Calculated properties

| compound | system | method | remark | result |
|---|---|---|---|---|
| gaseous W(vinyl)F5 | name: pentafluoro(vinyl)tungsten | binary-encounter-Bethe (BEB) theory on G0W0 levels//ωB97X-D3(BJ) | not checked against measurements | total electron-impact ionization cross section at 12 eV 0.0887 Å²; total electron-impact ionization cross section at 15 eV 0.624 Å²; total electron-impact ionization cross section at 20 eV 2.91 Å²; total electron-impact ionization cross section at 30 eV 7.52 Å²; total electron-impact ionization cross section at 50 eV 12.2 Å²; total electron-impact ionization cross section at 70 eV 14.0 Å² |
| gaseous SnCl3(NSi2H6) | name: trichloro(disilylamido)tin | binary-encounter-Bethe (BEB) theory on G0W0 levels//ωB97X-D3(BJ) | not checked against measurements | total electron-impact ionization cross section at 12 eV 0.170 Å²; total electron-impact ionization cross section at 15 eV 3.01 Å²; total electron-impact ionization cross section at 20 eV 9.08 Å²; total electron-impact ionization cross section at 30 eV 17.1 Å²; total electron-impact ionization cross section at 50 eV 22.9 Å²; total electron-impact ionization cross section at 70 eV 23.6 Å² |
| gaseous SiF3(NHMe) | name: trifluoro(methylamino)silane | binary-encounter-Bethe (BEB) theory on G0W0 levels//ωB97X-D3(BJ) | not checked against measurements | total electron-impact ionization cross section at 12 eV 0.138 Å²; total electron-impact ionization cross section at 15 eV 0.468 Å²; total electron-impact ionization cross section at 20 eV 2.05 Å²; total electron-impact ionization cross section at 30 eV 5.46 Å²; total electron-impact ionization cross section at 50 eV 8.95 Å²; total electron-impact ionization cross section at 70 eV 10.2 Å² |
| gaseous TiCl3(OiPr) | name: trichloro(isopropoxo)titanium | binary-encounter-Bethe (BEB) theory on G0W0 levels//ωB97X-D3(BJ) | not checked against measurements | total electron-impact ionization cross section at 12 eV 0.196 Å²; total electron-impact ionization cross section at 15 eV 2.77 Å²; total electron-impact ionization cross section at 20 eV 8.26 Å²; total electron-impact ionization cross section at 30 eV 15.9 Å²; total electron-impact ionization cross section at 50 eV 22.1 Å²; total electron-impact ionization cross section at 70 eV 23.5 Å² |
| gaseous AuCl3 | name: gold trichloride | binary-encounter-Bethe (BEB) theory on Hartree-Fock orbitals with an ωB97M-V threshold | not checked against measurements | total electron-impact ionization cross section at 12 eV 0.101 Å²; total electron-impact ionization cross section at 15 eV 1.38 Å² |